Simulation summary

crystal	space group	functional	Ir 5d electron count per atom (filled states)	iridium 5d band centre (filled states only, Fermi level at zero) [eV]	Zn 3d electron count per atom (filled states)	zinc 3d band centre (filled states only, Fermi level at zero) [eV]
Ir4Zn	I4/m	r²SCAN	8.0	-3.61	9.9	-7.47